Calculated properties

[LAK on r²SCAN geometries] a-InGaZnO4 at a low density of 4.75 g/cm³, Zn atom (bonded to 3 O and 1 H; to 3 O without the defect; 1.69 Å from the defect) at an O vacancy holding one H (charge -1; as H on metal; the missing O was bonded to 2 Ga and 1 Zn; nearest metals Zn at 1.7 Å, Ga at 1.7 Å, Ga at 2.9 Å, Ga at 3.5 Å and In at 3.8 Å) (remark: such values missed their lab check; a learned potential made the glass; metals trap two of the electrons, and in HSE06 such forms are almost never as stable as charge +1): ⁶⁷Zn quadrupole coupling constant (C_Q) = -22.6 MHz